First-principles data

Formula & Symmetry & System & Theory & Calculated bandgap energy [eV] \\
\hline
Ti3Ni4Si4 & Immm & - & hybrid DFT (HSE06) & 0.00 \\
Ge$_{2}$I$_{6}$Sr & C2/m, no. 12 & nanosheet, 2-layer-thick film & rev-vdW-DF2 & 2.36 \\
As$_{4}$CrMo & Cm, no. 8 & - & HSEsol & 0.00 \\
CuO2Br & - & (11-20) film, about 9 Å thick (on the ordered crystal's own axes), with Co for the outermost Cu & DFT (r2SCAN) & 0.00 \\
AlAu$_{2}$GaS$_{4}$ & I222, no. 23 & - & HSE06+D3 & 2.13 \\
Cr$_{3}$VW$_{2}$(110) surface & P4/mmm, no. 123 & 4.2 Å thick film & hybrid DFT (HSE06) & 0.00 \\
V3W3Cr2 & - & (010) film, about 8 Å thick ({110} on the underlying tetragonal axes), with Ta for the outermost V & DFT (PBEsol) & 0.00 \\
InGeTe3 & P21/m & (100) surface, 11.1 Å film & hybrid DFT (HSE06) & 0.00 \\
Ag3CuAl2 & P4mm & (110) surface, 4.3 Å film & GAM & 0.00 \\
BaPdS2 & - & (110) film, about 11 Å thick, with Sr for the outermost Ba & HSEsol & 1.54 \\
CuCd2AlSe4 & I-4 & - & DFT (r2SCAN) & 0.88 \\
BaGdO2 & C2/m & - & BEEF-vdW & 0.00 \\
AlGaSb$_{2}$(100) surface & Pmn2$_{1}$, no. 31 & 8.7 Å thick film & hybrid DFT (HSE06) & 1.62 \\
RhCu3Ga3 & P63/m & (0001) surface, 4.1 Å film & HISS & 0.00 \\
Ba3SrSi6 & Amm2 & - & hybrid DFT (HSE06) & 0.00 \\
CdMg$_{2}$S$_{4}$Zn & C2, no. 5 & - & MS0 & 3.20 \\
Y2AuAg3 & P4mm & (110) surface, 10.4 Å film & DFT (PBEsol) & 0.00 \\
UPO$_4$Cl & Cmcm, No. 63 & (001) slab, d$_{slab}$ = 7.0 Å & MS-PBEl & 0.63 \\
CoGeMnTi & F$\bar{4}$3m, no. 216 & - & hybrid DFT (HSE06) & 1.22 \\
Mn$_{4}$Nb$_{5}$Ru & P4/mmm, no. 123 & - & PBEsol+DMFT & 0.00 \\
CoZnSn & Ama2 & - & DFT (PBEsol) & 0.00 \\
HfS$_{4}$Zr & C2/m, no. 12 & - & HISS & 2.10 \\
AlB2-type BaGa$_{2}$(11$\bar{2}$0) surface & - & 4.4 Å thick film & TM & 0.00 \\
Y4CSn2 & I4/mmm & - & DFT (PBEsol) & 0.00 \\
IrLaSn(10$\bar{1}$0) surface & P$\bar{6}$2m, no. 189 & 12.9 Å thick film & hybrid DFT (HSE06) & 0.00 \\
Ca5Pd4Ag & P4/mmm & - & DFT (LDA) & 0.00 \\
LiNa$_{2}$PSe$_{4}$(100) surface & I$\bar{4}$, no. 82 & 10.7 Å thick film & HISS & 3.00 \\
K$_{2}$MgSe$_{4}$Zr & P2/m, no. 10 & - & PBEsol0 & 2.28 \\
Au$_{4}$LaMgZn$_{2}$(10$\bar{1}$0) surface & R$\bar{3}$m, no. 166 & 5.1 Å thick film & DFT (r2SCAN) & 0.00 \\
TlPS3 & Immm & (110) surface, 5.1 Å film & optB88-vdW & 1.90 \\
W3Mo2S10 & Cm & sheet, 2 layers & HISS & 1.83 \\
Mo$_{3}$Nb$_{3}$Pt$_{2}$ & R32, no. 155 & - & DFT (r2SCAN) & 0.00 \\